Calculated properties

Calculations on thermally driven atomic layer deposition of molybdenum on its own (110) surface with HCOOH dosed after Mo((CH3)3CN)2Cl2 (doses: 10 Pa for 2 s then 100 Pa for 10 s, with 5 s purges) with a mean-field microkinetic model on rev-vdW-DF2 (worse than guessing on published processes) (remark: this model missed its lab check; the model has no sink for the precursor's carbon, so any that stays limits growth; saturation is unsure, as dense layers rebuild the surface; no growth of Mo, with solid C favoured; that may be false, as this functional puts deposition too far uphill) yield a net Mo loading per cycle at T = 100 °C of 0.00 atoms/nm², a net Mo loading per cycle at T = 200 °C of 0.00 atoms/nm² and a net Mo loading per cycle at T = 300 °C of 0.00 atoms/nm².